Calculated properties

* monoclinic PtSeTe(010) surface (space group No. 12), d_slab = 4.0 Å: hybrid DFT (HSE06) computed bandgap 0.00 eV
* tetragonal CsLiMgS2 (space group No. 119): hybrid DFT (HSE06) computed bandgap 4.35 eV
* orthorhombic Rb2CuTaS4(100) surface (space group No. 70), d_slab = 6.9 Å: DFT (r2SCAN) computed bandgap 0.00 eV
* tetragonal MgLaGa2Al(100) surface (space group No. 119), d_slab = 4.3 Å: DFT (r2SCAN) computed bandgap 0.00 eV
* LiZnCl3 (space group Cmc21), sheet, 3 layers: rVV10 computed bandgap 4.04 eV
* Ti5C2N3 (space group Immm): hybrid DFT (HSE06) computed bandgap 0.00 eV
* orthorhombic Y6RuRh5(010) surface (space group No. 65), d_slab = 7.2 Å: hybrid DFT (HSE06) computed bandgap 0.00 eV
* tetragonal LaAg2Al2(100) surface (space group No. 129), d_slab = 8.8 Å: DFT (r2SCAN) computed bandgap 0.00 eV